DFT results

| formula | symmetry | case | method | remark | result | experiment |
|---|---|---|---|---|---|---|
| AsBaRu | P4/nmm, no. 129 | - | SCAN | - | calculated Eg 0.00 eV | - |
| AsB₂GaN₂ | P3m1, no. 156 | using the GaB₂N₂P cell parameters | LAK | - | DOS within ~0.4 eV of EF 0.102 states/eV per atom | - |
| AgCoMg₂Zn₂ | C2/m, no. 12 | - | r²SCAN | - | DOS within ~0.2 eV of EF 0.410 states/eV per atom | - |
| AlAs₂In₃P₂ | R3m, no. 160 | - | HSE | - | ΔHf -0.40 eV/atom | - |
| Al₂BaIrRh | I4̄m2, no. 119 | - | r²SCAN+rVV10+SOC | - | ΔHf -0.65 eV/atom | - |
| Co2Pt2IrAl | P4mm | on the lattice of Co2Pt2NiAl | TPSS | - | total magnetic moment per atom 0.58 μB per atom | - |
| TaAuCo | P63/mmc | - | GGA-PBEsol | - | calculated Eg 0.00 eV | - |
| AlPt₄Ti | Cmmm, no. 65 | ε_biax = +1% in the (001) plane | WC | - | DOS within ~0.2 eV of EF 0.433 states/eV per atom | - |
| MoTi₂ | I4/mmm, no. 139 | - | r²SCAN+SOC | - | DOS within ~0.2 eV of EF 1.529 states/eV per atom | - |
| CaO₃Sn | R3̄, no. 148 | +2% (0001) biaxial strain, out-of-plane dimension fixed | r²SCAN | - | lowest optical phonon frequency at Γ (imaginary shown as negative) 152.5 cm-1; average high-frequency dielectric constant 3.635; n_avg (long-wavelength limit, mean over directions) 1.907; linear birefringence (e-ray index minus o-ray index) -0.105 | - |
| ILi₂LuO₆ | R3̄, no. 148 | under 8 GPa pressure | GGA-PBEsol | - | static relative permittivity 13.4 | - |
| MoMgZn2 | P4/mmm | on the lattice of MoAgZn2 | r²SCAN+SOC | - | calculated Eg 0.00 eV | - |
| GeHg₂Te₄ | I4̄, no. 82 | - | HSE | - | a 6.161 Å; unit cell dimension c 12.34 Å; density 6.976 g/cm³; average nearest-neighbor distance 2.677 Å | - |
| 2-MnP4 | P-1 | -1% biaxial strain in the (010) plane | LDA | - | calculated Eg 0.44 eV | unstrained MnP4 (monoclinic 8-layer (8L), C2/c): band gap 0.28 eV (single crystal, thermal gap, twice the resistivity activation energy, resistivity vs temperature) |
| O₂Si | Pnma, no. 62 | - | HSE | - | calculated Eg 8.21 eV | O2Si (amorphous, fused silica): band gap 8.7 eV |
| BaCdLa₂O₅ | Immm, no. 71 | - | GGA-PBEsol | - | conduction-band effective mass 0.79 m_0 | - |
| BaCa2Bi2 | P-3m1 | - | PBEsol+D3(BJ) | - | average high-frequency dielectric constant 9.444; n_avg (long-wavelength limit, mean over directions) 3.073 | - |
| Mn2P | P4/nmm | - | HSE | not the ground state; doubtful | lowest optical phonon frequency at Γ (imaginary shown as negative) 110.1 cm-1 | - |
| Ag₃I₄Li | I4̄2m, no. 121 | - | PET-OMAD-S (machine-learned potential) | - | elastic stiffness c44 7.61 GPa; isotropic Poisson ratio (VRH) 0.398; aggregate compressional wave velocity VP 2.419 km/s; vt (polycrystal) 0.998 km/s; elastic-constant Debye temperature TD 104.5 K | - |
| HfO₈Sn₂Zr | Immm, no. 71 | - | MACE-MPA-0 (machine-learned potential) | - | vt (polycrystal) 3.611 km/s; elastic-constant Debye temperature TD 511.9 K | - |
| cubic double perovskite AlNbO₆Sr₂ | - | +3% [111] uniaxial strain | PET-MAD-S 1.6+D3(BJ) (machine-learned potential) | - | average volume per atom 11.9 Å³ per atom | - |
| SbScY | P4/nmm, no. 129 | - | HSE | - | B0 75 GPa | - |
| FeGe | Pm3̄m, no. 221 | - | r²SCAN | - | a 2.858 Å; density 9.139 g/cm³; average nearest-neighbor distance 2.475 Å; average distance d_avg from Ge to the 8 nearest atoms 2.475 Å | - |
| BPt | P4/nmm, no. 129 | - | PBEsol+SOC | doubtful: the k-mesh, or the interpolation on it, may be too coarse | average electron speed at the Fermi level 3.938 10⁵ m/s | - |